Calculated properties

compound	symmetry	system	method	remark	result
SnGe13 (tin germanide)	Cm	neutral Ge vacancy (site 3 of 13), 42 atoms/cell	HSE06	-	calculated energy separation between the highest filled and lowest empty states 0.000 eV
Pb3CdSeTe3	Pmmm	neutral Pb-on-Te antisite defect (site 1 of 2), 32 atoms/cell	LDA	-	calculated energy separation between the highest filled and lowest empty states 0.000 eV
Cd4HgS3Te2	Cm	neutral Te vacancy (site 1 of 2), 30-atom cell	MS-PBEl	-	calculated energy separation between the highest filled and lowest empty states 0.000 eV
Sn2SiGe3	P1	neutral Si vacancy (next to 2 Ge and 2 Sn), 24 atoms/cell	r2SCAN	-	calculated energy separation between the highest filled and lowest empty states 0.000 eV
Cs4Fe2O5 (cesium iron oxide)	C2/c	Mg atom occupying a Fe lattice site, substituted fraction x = 1/8	HISS	not the ground state	calculated energy separation between the highest filled and lowest empty states 2.164 eV; net spin magnetic moment per cell 34 μ_B; maximum local spin moment 3.933 μ_B
Cd3Tl2Sb3	P-1	Ga substituting for Cd (3-fold site), 1 in 12	HSE06	-	calculated energy separation between the highest filled and lowest empty states 0.000 eV
Ga4As3Sb	I-42m	neutral native Sb interstitial, 32 atoms/cell	PBEsol	-	calculated energy separation between the highest filled and lowest empty states 0.000 eV
cadmium monosulfide	R3m	neutral Cd vacancy (site 2 of 3), 24 atoms/cell	DD-r2SCANH	-	calculated energy separation between the highest filled and lowest empty states 0.000 eV; net spin magnetic moment per cell 1.997 μ_B; maximum local spin moment 0.353 μ_B
LaGaSbBi	C2221	Te atom occupying a Sb lattice site, 10% Te doping	HSE06	-	calculated energy separation between the highest filled and lowest empty states 0.000 eV
In3Ga2N5 (indium gallium nitride)	R3m	S atom occupying a N lattice site (site 3 of 5), 20% S doping	LDA	-	calculated energy separation between the highest filled and lowest empty states 0.000 eV
Ga6AlAs7 (gallium aluminum arsenide)	R3	neutral Ga vacancy (site 2 of 2), 42 atoms/cell	HSE06	-	calculated energy separation between the highest filled and lowest empty states 0.000 eV
BaB2VO6	R-3	-	HISS	-	calculated energy separation between the highest filled and lowest empty states 3.863 eV; maximum local spin moment 0.876 μ_B